With r2SCAN+rVV10, we obtain for non-crystalline Si58H42 (1.881 g/cm3) (remark: a learned potential made the glass) a Young's modulus E of 56.5 GPa, an average number of nearest neighbors per atom of 3.98, an average bond length of 2.338 Å, a formation energy E_f of 0.170 eV atom⁻¹ and a p of 1.9 GPa. Calculations on non-crystalline Ge36Sb17Te32S15 with r2SCAN+rVV10 (remark: a learned potential made the glass) yield a mass density of 5.249 g/cm3, a Young's modulus E of 31.1 GPa, an average number of nearest neighbors per atom of 2.94, an average bond length of 2.652 Å and a formation energy E_f of -0.00558 eV atom⁻¹. Calculations on non-crystalline Ge30Sb13As12Te45 with r2SCAN with HSE06's shift (remark: a learned potential made the glass; this method failed a lab check: Tauc gap, between like materials) yield a calculated optical gap E_opt from Tauc extrapolation of 0.468 eV. With r2SCAN+rVV10, we obtain for non-crystalline Ge21S62Te17 (remark: a learned potential made the glass) a mass density of 3.195 g/cm3, a Young's modulus E of 13.8 GPa, an average number of nearest neighbors per atom of 2.42, an average bond length of 2.284 Å and a formation energy E_f of -0.147 eV atom⁻¹. Calculations on non-crystalline Sb43S57 with r2SCAN meta-GGA (remark: a learned potential made the glass) yield a static dielectric constant of 19.8. Calculations on amorphous Ge11In7Se82 with r2SCAN with HSE06's shift (remark: a learned potential made the glass) yield a refractive index (1550 nm) of 2.665. Calculations on non-crystalline 80Al2O3–20P2O5 (mol%) with r2SCAN+rVV10 (remark: a learned potential made the glass) yield a mass density of 2.854 g/cm3, a Young's modulus E of 109 GPa, a mean cation coordination number of 4.37, an average bond length of 1.746 Å and a formation energy E_f of -3.03 eV atom⁻¹. Calculations on non-crystalline 96.9SiO2–3.1La2O3 (mol%) with r2SCAN meta-GGA (remark: a learned potential made the glass) yield a static dielectric constant of 4.27. Calculations on non-crystalline 47.7Al2O3–32.4Nb2O5–19.8SiO2 (mol%) with r2SCAN with HSE06's shift (remark: a learned potential made the glass) yield a calculated optical gap E_opt from Tauc extrapolation of 4.31 eV and a refractive index (633 nm) of 1.900. Calculations on non-crystalline Hf0.77La0.23O1.147N0.492 with r2SCAN+rVV10 (remark: a learned potential made the glass) yield a mass density of 8.752 g/cm3, a Young's modulus E of 125 GPa, a mean cation coordination number of 6.01, an average bond length of 2.220 Å and a formation energy E_f of -3.09 eV atom⁻¹. Calculations on non-crystalline 46.4Al2O3–32.1La2O3–21.4ZrO2 (mol%) with r2SCAN meta-GGA (remark: a learned potential made the glass) yield a static dielectric constant of 16.0. With r2SCAN with HSE06's shift, we obtain for non-crystalline Ge31Ga28Se41 (remark: a learned potential made the glass) a refractive index (1550 nm) of 3.538.